{"compound": "isolated Sb adatom on Pd(111) at an A step (square microfacet)", "method": "transition-state theory on r2SCAN+rVV10 with PBEsol's prefactor", "remark": "this method missed its lab check on barriers; the slab's magnetism may be an artefact", "Γ_edge per path for hops along the step foot at 25 °C [s⁻¹]": 7400, "Γ_edge per path for hops along the step foot at 100 °C [s⁻¹]": 400000, "Γ_edge per path for hops along the step foot at 250 °C [s⁻¹]": 3.7e+07, "Γ_edge per path for hops along the step foot at 400 °C [s⁻¹]": 4.6e+08}
{"compound": "aqueous-phase Si–O bond scission in the SiO2 cluster model Si(OSiH3)2(OH)-OH by HO2⁻ without O–O cleavage in the anion", "system": "3 additional explicit water molecules, 1 M etchant, associative mechanism", "method": "ωB97M-V/SMD//B3LYP-D4", "remark": "this method missed its lab check", "free energy of activation ΔG_act (25 °C, max. rise from reactants or any prior minimum) [kJ mol⁻¹]": 66.7, "log10(k_Eyring/s⁻¹) per bond at 25 °C with 1 mol/L etchant": 1.1, "log10 of the dilute-limit bimolecular TST rate constant per bond in M⁻¹ s⁻¹ at 25 °C": 4.2}
{"compound": "initially bare CoSi2(111), ending in a Si-Co-Si trilayer, after adsorbing 0.9 Br per nm²", "system": "1.10 nm² cell", "method": "r2SCAN+rVV10", "mean QTAIM charge of added Br bound to 1 Co and 1 Si [e]": -0.54, "mean d(Br–Co) for added Br coordinated to 1 Co and 1 Si [Å]": 2.508, "mean Si–Br bond length for added Br bonded to 1 Co and 1 Si [Å]": 2.353}
{"compound": "metathesis reaction Ga(C2H5)3 + GeH4 → GaH(C2H5)2 + GeH3CH2CH3 in the gas phase", "method": "PW6B95-D3(BJ)//ωB97X-D3(BJ)", "remark": "not checked against measurements", "ΔH‡(298 K) relative to separated reactants on the singlet surface [kJ mol⁻¹]": 114.2}
{"compound": "AlN (aluminium nitride)", "system": "boron-for-aluminum substitution paired with a nitrogen interstitial (B_Al–N_i), charge +1, Cs symmetry, local vibrational mode: the highest of 2, mainly a stretch of N-N", "method": "RPBE at r2SCAN's lattice", "remark": "the ground state's spin is unsure", "ν_harm [cm^-1]": 1433}
{"compound": "VSi2 (vanadium disilicide)", "space_group": "P6_222, no. 180", "system": "suspended 0.95 nm diameter [0001]-oriented nanowire, 36-atom V12Si24 repeat unit, axial transport at 300 K", "method": "PBEsol on rescaled r2SCAN geometries", "remark": "not checked against measurements", "ballistic Landauer conductance [G₀]": 2.29, "conductance per unit cross-section in the ballistic limit [×10¹⁵ S/m²]": 0.250, "ballistic conductance per unit area normalised by its bulk value": 0.573, "σ/σ_bulk (same constant τ)": 0.192, "ratio of majority-spin to total ballistic conductance [%]": 53}
{"compound": "amorphous In-Ga-Zn oxide (In:Ga:Zn = 3:2:1)", "system": "11 O atoms (those within 4 Å of the defect) at an O vacancy (charge +2; the missing O was bonded to 4 In; nearest metals In at 2.3 Å, In at 2.4 Å, In at 2.6 Å, In at 2.7 Å and Ga at 3.3 Å)", "method": "DFT-r2SCAN", "remark": "not checked against measurements; a learned potential made the glass; the structure isn't a minimum in HSE06; without the cell's charged background, about 0.2 eV higher per unit of positive charge", "mean initial-state chemical shift in O 1s binding energy with respect to the same sites in the defect-free host [eV]": 0.20}
{"compound": "hexagonal lanthanum sesquioxide", "space_group": "P-3m1, no. 164", "system": "fluorine-for-oxygen substitution paired with a germanium-for-lanthanum substitution (F_O–Ge_La), charge 0, on the O site with 4 La at 2.37 to 2.45 Å, atom: F with 3 La at 2.46 to 2.50 Å, 3 O at 2.81 to 3.09 Å and 1 Ge at 3.05 Å, part of the defect", "method": "r2SCAN ΔSCF", "remark": "such values missed their lab check, which had only other elements", "F 1s binding energy minus that of fluorine substituting for oxygen in charge state +1 [eV]": -0.65, "F 1s initial-state CLS vs. F_O (q = +1) [eV]": -0.65, "final-state contribution to the F 1s core-level shift relative to F on the O site in charge state +1 [eV]": 0.00}